Computed values

| Compound | System | Method | Remark | Result |
|---|---|---|---|---|
| wurtzite ZnO(10-10) slab with 11.9 hydrogen atoms adsorbed per square nanometer of its initially bare face | 1.34 nm² cell | r2SCAN+rVV10 | from a provisional projection | ICOHP_avg,before of retained O–Zn back bonds for surface O that ends up bonded to 1 added H -2.56 eV; final-state average ICOHP of the unbroken back bonds to Zn of surface O atoms having 1 added H neighbours -1.61 eV |
| initially bare a-InGaZnO4 with 6.0 HF adsorbed per nm² | 1.16 nm² cell | r2SCAN+rVV10 | a rebuilt layer, which a real surface needn't reach; from a provisional projection; one patch of a glass that a learned potential made | average ICOHP of the intact O–Zn back bonds before surface modification (lifted surface O bonded to 1 added H) -2.26 eV; mean ICOHP per surviving O–Zn back bond on the modified surface (lifted surface O bonded to 1 of the added H atoms) -2.50 eV |